DFT results

step in which adsorbed CH2CCCCH and adsorbed O react to give adsorbed CHCCCCH and adsorbed OH on Mo(110)
functional: rev-vdW-DF2
remark: not checked against measurements
reaction energy (each species adsorbed separately): 0.61 eV

loss of one H atom from adsorbed CH3C(C)CH2 to the Ru(0001) surface, leaving CH3C(C)CH* and H*
functional: optB88-vdW//rev-vdW-DF2
remark: not checked against measurements
reaction energy (each species adsorbed separately): -0.20 eV